DFT results

When tetragonal V6Zn2N (#123) is calculated with optB86b-vdW (remark: doubtful: it includes the strain energy of another functional's geometry), the E_f is -0.4 eV atom⁻¹.

We ran hybrid DFT (HSE06) on monoclinic InSbTe2 (#12) and found that its E_f is -0.2 eV atom⁻¹.

We ran hybrid DFT (HSE06) on ZnSnSb2 (I-42d) and found that its E_f is -0.1 eV atom⁻¹.

When tetragonal Hf3Au (#123) is calculated with DFT (PBEsol), the E_f is -0.3 eV atom⁻¹.

We ran SevenNet-l3i5 (machine-learned potential) on Ga7AlP4As4 (R3m) and found that its E_f is -0.4 eV atom⁻¹.

We ran DFT (r2SCAN) on CuSnO3 (R-3) and found that its E_f is -1.3 eV atom⁻¹.

When tetragonal Ga8P7Sb (#121) is calculated with DFT (r2SCAN), the E_f is -0.5 eV atom⁻¹.

We ran DFT (PBEsol) on tetragonal Rb2CaMgSb2 (#107) and found that its E_f is -0.7 eV atom⁻¹.

We ran DFT (PBEsol) on rhombohedral CuSc4MnSe8 (#160) and found that its E_f is -1.2 eV atom⁻¹.

We ran hybrid DFT (HSE06) on trigonal Ba2SrZr2SnO9 (#164) and found that its E_f is -3.1 eV atom⁻¹.

When orthorhombic Ba3Pd2Zn2 (#71) is calculated with DFT (PBEsol), the E_f is -0.4 eV atom⁻¹.

When tetragonal Ta3Mo4 (#139) is calculated with PET-OMat-S (machine-learned potential), the E_f is -0.2 eV atom⁻¹.

We ran OFR2 on MoPd (R-3m) and found that its E_f is 0.1 eV atom⁻¹.

When tetragonal PtAgRu6 (#123) is calculated with DFT (LDA) (remark: doubtful: it includes the strain energy of another functional's geometry), the E_f is 0.3 eV atom⁻¹.

When tetragonal Ag3AlS4 (#121) is calculated with hybrid DFT (HSE06) (remark: doubtful: it includes the strain energy of another functional's geometry), the E_f is -0.3 eV atom⁻¹.

When cubic FeNi3S4 (#215) is calculated with DFT (r2SCAN) (remark: doubtful), the E_f is -0.5 eV atom⁻¹.